DFT results

According to OFR2, PbSe₂Zn (No. 186) has a mean electron mass of 1.14 m_e.

At the PBEsol level, Ag₃Mg (No. 47) shows an energy of formation of -0.13 eV/atom.

According to OFR2, AgC₂InZr₄ (No. 187) has a calculated band gap of 0.00 eV.

According to HSE06, Pt₂V (No. 63) has a density of states within about 0.2 eV of the Fermi level of 0.406 states/eV per atom.